DFT results

rev-vdW-DF2 predicts that orthorhombic Sr2TlN [Cmcm] (anion: N) has an energy of hydrolysis to NH3 of -3.58 eV per H₂O.